Simulation summary

lanthanum yttrium oxide(112̄0) surface (space group P3̄m1, No. 164), thickness t = 3.8 Å / DFT-PBEsol / electron affinity 1.53 eV
Ti₂CuAl (space group Pmmm, No. 47), neutral vacancy on the Cu sublattice (V_Cu), vs. pure elements, 32 atoms/cell / DFT-PBE / formation energy 2.04 eV
Mg₂CdIn₂SiO₈ (space group Cm, No. 8) / DFT-PBE / mean distance from Cd to its 4 nearest neighbours 2.191 Å / mean distance from Mg to its 4 nearest neighbours 1.994 Å
inverse spinel cadmium stannate (space group Imma, No. 74), neutral vacancy on the Cd sublattice (V_Cd) (6-fold site), periodic cell with 28 atoms / DFT-PBEsol / mean outward shift of the defect site's first shell of neighbours 0.101 Å / largest shift of a host atom 0.146 Å
3R-silver gallium oxide(112̄0) surface, thickness t = 7.5 Å / DFT-PBEsol / ionization energy 5.24 eV
AuCdSn₂, thin film exposing the (101̄0) face, ≈12-Å-thick layer with the outermost Sn substituted by Ge, indices in the ordered crystal's lattice basis / DFT-PBE (remark: doubtful) / density of states within about 0.2 eV of the Fermi level 0.371 states/eV per atom
Au (space group Im-3m), (110) surface, 4.6 Å film / PBE+D3(BJ) / density of states within about 0.2 eV of the Fermi level 0.312 states/eV per atom
L12 Pd₃Fe, neutral Fe-on-Pd antisite defect (Fe_Pd), 32-atom host supercell, Fe-rich regime / SevenNet-l3i5 (machine-learned potential) / formation energy 0.42 eV
Ta₃VW₂N₆ (space group Pmm2, No. 25) / DFT-r2SCAN / lattice constant a 2.903 Å / lattice constant b 8.507 Å / lattice constant c 4.998 Å
W₃Ag₂ (space group Fmmm, No. 69) / EAM (force field) / lowest optical phonon at the zone centre (negative if imaginary) 29.86 cm⁻¹
NaTiO₂ (space group R3m, No. 160), Pb substitutional on Ti (Pb_Ti), 1 out of 7 / DFT-PBEsol / substitution energy 5.76 eV
ThPt₂Si₂ (space group Immm, No. 71), neutral Si-on-Pt antisite defect (Si_Pt), biaxially strained by -1.2% in the (100) plane, supercell of 25 atoms, pure-element chemical potentials / DFT-PBEsol / formation energy 1.60 eV
HfTa₂Si₆ (space group C222, No. 21) / PET-OMat-S (machine-learned potential) / volume 15.2 Å³/atom
ZrSiC₂ (space group P3m1, No. 156), As substitutional on C (As_C) (site 6 of 6), 1 out of 18 / TPSS (remark: doubtful: it includes the strain energy of another functional's geometry) / substitution energy -0.48 eV
TaN (space group P-3m1), neutral Ta vacancy, 36-atom cell, N-rich / DFT-r2SCAN / formation energy 0.14 eV
aluminium chloride (space group R3̄c, No. 167), neutral Al interstitial (Alᵢ), periodic cell with 32 atoms / SCAN (remark: doubtful) / net spin moment of the cell 0.481 μB / largest spin moment on one atom 0.078 μB